Calculated properties

Task: estimate the DD-r²SCAN result for a P atom occupying a C lattice site complexed with a C interstitial in 4H-SiC (k-type C site, M = 1 μB (q = +2), M = 0 μB (q = +1), metastable structure at q = +1) (remark: the pair isn't bound at some charges; such barriers missed their lab check, and real ones can be far lower).
Answer: classical hole capture barrier at charge +1 from the configuration coordinate diagram 0.23 eV and Marcus-theory energy barrier to hole capture, initial charge +1 0.33 eV

Task: estimate the DFT-r2SCAN result for a pair of oxygen interstitials in cubic Mo (Im-3m, No. 229) (108-site supercell, 3.87 Å apart, sharing 1 host neighbour, one O beside 4 Mo, one O beside 5 Mo) (remark: not checked against measurements; the interaction reaches far, so further shells and periodic images may matter).
Answer: pair binding energy (positive when binding is favorable) 0.313 eV

Task: estimate the PBEsol on HSE06 geometries result for a Ca atom occupying a Ga lattice site complexed with interstitial F in GaN (charge -1, spin 1/2, about C1 symmetry, nucleus: Ga with 4 N at 1.95 to 2.04 Å and 1 F at 2.00 Å, 2.04 Å from the atom with the most spin) (remark: the isotropic part lacks core polarization).
Answer: gallium-69 contact hyperfine constant -47.4 MHz and anisotropic part (A∥ − a_iso)/2 of the ⁶⁹Ga hyperfine interaction -1.20 MHz

Task: estimate the HSE06 on r²SCAN geometries result for an O atom (bonded to 2 Ga and 1 Zn; 3.21 Å from the defect) at an O vacancy (charge 0; the missing O was bonded to 3 Ga; nearest metals Ga at 1.5 Å, Ga at 1.6 Å, Ga at 2.8 Å, Ga at 3.1 Å and Ga at 3.7 Å) in amorphous gallium zinc oxide with an atomic Ga:Zn ratio of 5:1 (remark: such values missed their lab check; a learned potential made the glass; the sign means little, as η is near 1).
Answer: electric quadrupole coupling constant C_Q of the O-17 nucleus 5.45 MHz

Q: What does DFT-r2SCAN give for an O atom (bonded to 2 In and 1 Ga; 2.79 Å from the defect) at an O vacancy holding one H (charge +1; as H on metal; the missing O was bonded to 4 In; nearest metals In at 2.1 Å, In at 2.1 Å, In at 2.4 Å, In at 2.5 Å and Ga at 3.4 Å) in amorphous indium gallium oxide with an atomic In:Ga ratio of 2:1 (remark: such values missed their lab check; a learned potential made the glass)?
A: The electric quadrupole coupling constant C_Q of the O-17 nucleus is 4.91 MHz and the electric-field-gradient (EFG) asymmetry η is 0.46.

Task: estimate the CCSD(T)//ωB97X-D3(BJ) result for the gas-phase dissociative electron attachment e⁻ + Te(NH2)(NHtBu) → Te(NH2) + NHtBu⁻ (remark: not checked against measurements).
Answer: 0 K thermochemical threshold energy 1.39 eV

Task: estimate the r²SCAN+rVV10 result for the band of the N-C stretch of CH3 bonded to N (mixed with the rock of CH3 bonded to N; N-C stretch of CH2 bonded to C and N; the 2nd highest in wavenumber of 3 such; one mode per cell) at the reacting site after the step Hf(NEtMe)4 → Hf(NEtMe)3* + NEtMe* on adsorbate-free Ge(100) with tilted dimers in a p(2×2) arrangement (slab model with a cell area of 1.3 nm²) (remark: not checked against measurements; the product may have lower forms).
Answer: IR intensity per cell with the field normal to the surface 0.0 km/mol

Q: What does optB88-vdW on rev-vdW-DF2 geometries give for an ordered monolayer of the phosphonic acid C8H19O3P (R-PO(OH)2 → RPO3H* + ½ H2, R = octyl) on bare Ti(0001) (4.49 molecules per nm², 1 per cell) (remark: not checked against measurements; r2SCAN+rVV10's magnetism here may be an artefact; without spin, though the layer may be magnetic)?
A: The monolayer formation energy per molecule from the uncoated substrate and the vapor (negative values favorable) is -4.87 eV.

Q: What does DFT-r2SCAN give for interstitial B in C (Fd-3m) (net spin 0 μB at charge +1 and 1 μB at charge 0, in a metastable form at charge +1) (remark: such values missed their lab check)?
A: The Franck–Condon shift d_FC in charge state +1, from the geometry of charge state 0 is 0.12 eV, the Huang-Rhys parameter for charge state +1, from the relaxed geometry of charge state 0 is 1.4, the ħΩ (charge +1, +1/0 configuration coordinate) is 87 meV, the Franck–Condon shift d_FC in charge state 0, from the geometry of charge state +1 is 0.12 eV, the Huang-Rhys parameter for charge state 0, from the relaxed geometry of charge state +1 is 1.4 and the ħΩ (charge 0, +1/0 configuration coordinate) is 87 meV.

Q: What does binary-encounter-Bethe (BEB) theory on Hartree-Fock orbitals with an ωB97M-V threshold give for gaseous SeH(OtBu) (name: (tert-butoxo)hydridoselenium) (remark: this method missed its lab check)?
A: The σ_max (total electron-impact ionization) is 16.0 Å².

Q: What does HSE06//r²SCAN+rVV10 give for the removal of one surface atom as AlF3(g) on initially clean (1-102) facet of α-phase Al2O3 with HF adsorbed to a surface density of 8.2 × 10¹⁴ molecules/cm² (in-plane supercell area: 1.22 nm2) (remark: not checked against measurements; an upper bound)?
A: The lowest removal energy found among the sites, with any ligands supplied by the surface is 4.28 eV.

Q: What does PBEsol on r²SCAN geometries give for vacancy-mediated Si diffusion in cubic OsAl (Pm-3m, No. 221) (Si substituting for Os together with an Os vacancy as the initial state, whose lowest-energy solute-vacancy complex places Si on an Al site) (remark: not checked against measurements; an upper bound; activation energies built on it missed their lab check)?
A: The migration barrier in all three dimensions is 2.62 eV and the highest saddle-point energy for solute jumps, relative to the most stable solute–vacancy pair is 1.65 eV.